formula & method & remark & result \\
\hline
Cr monomer at an A step (square microfacet) on Ru(0001) & transition-state theory on PBEsol & the same calculation in r2SCAN+rVV10 missed its lab check on barriers; functionals disagree on its spin; the prefactor is assumed, and may be tenfold off & exchange-mediated step-descent rate per path, 25 °C 260000 s⁻¹; exchange-mediated step-descent rate per path, 100 °C 8.7e+06 s⁻¹; exchange-mediated step-descent rate per path, 250 °C 4.8e+08 s⁻¹; exchange-mediated step-descent rate per path, 400 °C 4.4e+09 s⁻¹ \\
single Pt adatom at a triangular-microfacet step edge (B step) on the (111) face of Pd & transition-state theory on r²SCAN+rVV10 with PBEsol's prefactor & this method missed its lab check on barriers; the adatom is metastable, as it's lower once it enters or rearranges the surface; the slab's magnetism may be an artefact; the prefactor is assumed, and may be tenfold off & exchange-mediated step-descent rate per path, 25 °C 4.3e+09 s⁻¹; exchange-mediated step-descent rate per path, 100 °C 1.4e+10 s⁻¹; exchange-mediated step-descent rate per path, 250 °C 5.6e+10 s⁻¹ \\
single Nb adatom at a close-packed step of W(110) & transition-state theory on r²SCAN+rVV10 & this method missed its lab check on barriers; the slab's magnetism may be an artefact; the prefactor is assumed, and may be tenfold off & exchange-mediated step-descent rate per path, 25 °C 2.9e-13 s⁻¹; exchange-mediated step-descent rate per path, 100 °C 2.8e-08 s⁻¹; exchange-mediated step-descent rate per path, 250 °C 0.013 s⁻¹; exchange-mediated step-descent rate per path, 400 °C 19 s⁻¹ \\
single Zn adatom at a close-packed step of Ni(100) & transition-state theory on r²SCAN+rVV10 with RPBE's prefactor & this method missed its lab check on barriers; the prefactor is assumed, and may be tenfold off & exchange-mediated step-descent rate per path, 25 °C 0.00014 s⁻¹; exchange-mediated step-descent rate per path, 100 °C 0.28 s⁻¹; exchange-mediated step-descent rate per path, 250 °C 1600 s⁻¹; exchange-mediated step-descent rate per path, 400 °C 190000 s⁻¹ \\
single Rh adatom at a close-packed step of Au(100) & transition-state theory on PBEsol with r²SCAN+rVV10's prefactor & the same calculation in r2SCAN+rVV10 missed its lab check on barriers; a lower route may have been missed; the adatom is metastable, as it's lower once it enters or rearranges the surface; functionals disagree on its spin; the prefactor is assumed, and may be tenfold off & exchange-mediated step-descent rate per path, 25 °C 140000 s⁻¹; exchange-mediated step-descent rate per path, 100 °C 4.5e+06 s⁻¹; exchange-mediated step-descent rate per path, 250 °C 2.3e+08 s⁻¹; exchange-mediated step-descent rate per path, 400 °C 2e+09 s⁻¹ \\
a single Zn adatom at a close-packed step of Al(100) & transition-state theory on r²SCAN+rVV10 & this method missed its lab check on barriers; the prefactor is assumed, and may be tenfold off & exchange-mediated step-descent rate per path, 25 °C 310 s⁻¹; exchange-mediated step-descent rate per path, 100 °C 36000 s⁻¹; exchange-mediated step-descent rate per path, 250 °C 8.1e+06 s⁻¹; exchange-mediated step-descent rate per path, 400 °C 1.6e+08 s⁻¹ \\
single Cr adatom at a triangular-microfacet step edge (B step) on the (111) face of Ag & transition-state theory on r²SCAN+rVV10 & this method missed its lab check on barriers; the prefactor is assumed, and may be tenfold off & exchange-mediated step-descent rate per path, 25 °C 3.5e+09 s⁻¹; exchange-mediated step-descent rate per path, 100 °C 1.2e+10 s⁻¹; exchange-mediated step-descent rate per path, 250 °C 4.8e+10 s⁻¹ \\